DFT results

We ran DFT-PBE on the (010) surface of Ag1 Al1 S1 Se1 (space group Cc) (4.2 Å film) and found that its electron affinity is 3.49 eV.
We ran DFT-HSE06 on a neutral vacancy on the Se sublattice (V$_{Se}$) in a sheet of S4 Se2 Zr3 (27-atom cell) (remark: doubtful) and found that its electron affinity is 4.74 eV.
We ran LAK on the (11$\bar{2}$0) surface of wurtzite CdS (space group P6$_3$mc) (8.3 Å film) and found that its electron affinity is 4.03 eV. Measurements on CdS (P63mc) find an electron affinity of 4.5 eV (approximate value).
When the (0001) surface of Al2 N3 Sc1 (space group P$\bar{3}$m1) (12.7 Å film) is calculated with DFT-HSE06, the electron affinity is 1.29 eV.
We ran DFT (LDA) on an atomically thin sheet of Mo1 Se1 Te1 (space group Pmn2$_1$) (1 layer) (remark: doubtful) and found that its electron affinity is 5.06 eV.
When the (100) surface of tetragonal HfO$_2$ (3.6 Å film) is calculated with PW91, the electron affinity is 2.23 eV. In the lab, HfO2 (phase not stated) shows an electron affinity of 2.7 eV.
When the (11$\bar{2}$0) surface of Ag1 Al2 Cu1 O4 (space group P$\bar{6}$m2) (4.4 Å film) is calculated with PBE+D4, the electron affinity is 3.65 eV.
We ran DFT (LDA) on an atomically thin sheet of In1 S1 (space group P$\bar{6}$m2) (4 layers) and found that its electron affinity is 5.18 eV.
When the (0001) surface of beta-Si$_3$N$_4$ (space group P6$_3$/m) (5.8 Å film) is calculated with vdW-DF-C09, the electron affinity is 3.93 eV. Measurements on Si3N4 (amorphous) find an electron affinity of 2.1 eV.
We ran DFT-PBEsol on an atomically thin sheet of Bi3 Sb1 Se2 Te4 and found that its electron affinity is 4.67 eV.
We ran PBE0@PBE on an atomically thin sheet of Bi4 Ge1 Sn1 Te8 (space group C2/m) (1 layer) and found that its electron affinity is 3.85 eV.
When the (110) surface of MgWO4 (space group I41/amd) (7.1 Å film) is calculated with DFT-PBEsol, the electron affinity is 3.40 eV.
We ran DFT (LDA) on an atomically thin sheet of Sb2 Sn1 Te4 (space group R$\bar{3}$m) (2 layers) and found that its electron affinity is 4.53 eV.
When the (11$\bar{2}$0) surface of Al1 Ga2 P3 (space group P3m1) (7.7 Å film) is calculated with PBE+D3, the electron affinity is 4.14 eV.
We ran DFT-PBE on the (11-20) surface of InAlO3 (space group R3m) (8.2 Å film) and found that its electron affinity is 4.98 eV.
When the (11-20) surface of InGaAl2P4 (space group R3m) (7.9 Å film) is calculated with DFT-r2SCAN, the electron affinity is 4.15 eV.